Simulation summary

compound  symmetry  system  functional  result
Al3P2As  P-4m2  -  GFN1-xTB (tight binding)  C44 45.63 GPa; ν (Hill average) 0.285; hardness (Vickers, empirical estimate) 5.258 GPa; longitudinal wave velocity of the polycrystalline aggregate 6.423 km/s; polycrystalline transverse sound velocity 3.520 km/s; Debye temperature ΘD from the average sound velocity 420.5 K
KLi2Bi  R-3m  -  TASK  reciprocal of the direction-averaged inverse hole effective mass 0.343 m0
Ag7Sn  Fm-3m  +0.5% biaxial strain parallel to (111)  GFN1-xTB (tight binding)  minimum optical phonon frequency ω_min at the Γ point (imaginary modes negative) 68.26 cm-1
Ti2Mo2N3  I4/mmm  -  GGA-PBEsol  ΔEf -1.24 eV atom⁻¹